Computed values

perovskite Ti3AlN
functional: PET-OMat-S (machine-learned potential)
average volume per atom: 14 Å³ per atom

SiSSe [P1]
functional: HSE06@PBE
calculated max. energy gap near EF: 3.499 eV
calculated E_gap (HOMO-LUMO): 3.499 eV

InGaSe2 [R3m], neutral In-on-Ga antisite, 28-atom cell
functional: r²SCAN+D3(BJ)
mean outward NN displacement Δr around the defect: 0.151 Å
largest atomic shift in the host crystal: 0.162 Å

MgCdTe2 [R3m], (11-20) facet, 9.2 Å film
functional: HSE06
ionization potential (IP): 6.1 eV

CuSnO2 [P4mm], free-standing 2D crystal, 1 layer
functional: vdW-DF-cx
remark: doubtful
work function: 4.7 eV

MgSnGe4O6 [Pmm2]
functional: r²SCAN+rVV10
directionally averaged hole effective mass (harmonic mean): 0.805 m_0

Zn3CdTe4 [P-43m]
functional: PET-OMat-S (machine-learned potential)
ΘD (elastic): 193.5 K

rock-salt PbS [Fm-3m], (001) surface, 11.7 Å film
functional: PBE
ionization potential (IP): 4.2 eV
experimental value: PbS (Fm-3m): ionisation energy 5 eV (photoemission threshold)